DFT results

| Formula | Space group | Case | Theory | Work function [eV] |
|---|---|---|---|---|
| LuNiAl2 (110) surface | Cmcm | 11.1 Å film | PBEsol | 4.58 |